DFT results

At the transition-state theory on optB88-vdW//r2SCAN+rVV10 level, methoxo(methyl)bis(methylcyclopentadienyl)hafnium adsorbed on Si-H-terminated α-cristobalite SiO2(101) (4.9 groups/nm²) (simulation cell cross-section 1.63 nm²) (remark: not checked against measurements) shows a log10 of the rate constant of molecular desorption in s⁻¹ (150 °C) of 9.5, a log10 of the rate constant of molecular desorption in s⁻¹ (250 °C) of 11.1, a log10 of the rate constant of molecular desorption in s⁻¹ (350 °C) of 12.3 and a log10 of the rate constant of molecular desorption in s⁻¹ (450 °C) of 13.0.

According to transition-state theory on r2SCAN+rVV10, (ethylcyclopentadienyl)(pyrrolyl)ruthenium adsorbed on a full inhibitor layer of butanethiol (bound by BuSH → C4H9S* + ½ H2; 6.1 per nm²), less one molecule per cell, on clean (111) facet of Cu (simulation cell cross-section 1.48 nm²) (remark: not checked against measurements; with estimated vibrations) has a log10 of the rate constant of molecular desorption in s⁻¹ (150 °C) of 11.9.

According to transition-state theory on rev-vdW-DF2//r2SCAN+rVV10, Mo(CO)6 adsorbed on a full inhibitor layer of butylphosphonic acid (bound by BuPO3H2 → PC4H10O3* + ½ H2; 5.6 per nm²), less one molecule per cell, on clean TiN(100) (simulation cell cross-section 1.78 nm²) (remark: not checked against measurements; its electronic state is in doubt; with estimated vibrations) has a log10 of the rate constant of molecular desorption in s⁻¹ (150 °C) of 12.3.

At the transition-state theory on optB88-vdW//r2SCAN+rVV10 level, HfCl4 adsorbed on a full inhibitor layer of aniline (bound by aniline + OH* → C6H6N* + H2O; 4.6 per nm²) on hydroxylated monoclinic HfO2(-111), with 2.3 terminal OH and 2.3 bridging OH per nm² (1.31 nm² cell) (remark: not checked against measurements; with estimated vibrations) shows a log10 of the rate constant of molecular desorption in s⁻¹ (150 °C) of 12.3.

According to transition-state theory on optB88-vdW//r2SCAN+rVV10, tris(tert-butoxy)(hydroxy)silane adsorbed on a full inhibitor layer of butanethiol (bound by BuSH → C4H9S* + ½ H2; 6.1 per nm²) on clean (110) facet of W (simulation cell cross-section 1.48 nm²) (remark: not checked against measurements; with estimated vibrations) has a log10 of the rate constant of molecular desorption in s⁻¹ (150 °C) of 10.5 and a log10 of the rate constant of molecular desorption in s⁻¹ (250 °C) of 12.3.

According to transition-state theory on r2SCAN+rVV10, tricarbonyl(2,3-dimethylbutadiene)ruthenium adsorbed on β-Si3N4(0001) with 6.0 Si-H and 6.0 NH per nm² (1.50 nm² cell) (remark: not checked against measurements) has a log10 of the rate constant of molecular desorption in s⁻¹ (150 °C) of 11.9.

According to transition-state theory on ωB97M-V//r2SCAN+rVV10, tricarbonyl(2,3-dimethylbutadiene)ruthenium adsorbed on Si(110), with one H on each top Si atom (1.25 nm² cell) (remark: not checked against measurements) has a log10 of the rate constant of molecular desorption in s⁻¹ (150 °C) of 12.5.